| compound | symmetry | functional | phonon energy at 50% accumulation of the 77 K electrical resistivity [meV] |
|---|---|---|---|
| TmPdIn | P-62m | r2SCAN | 8.9 |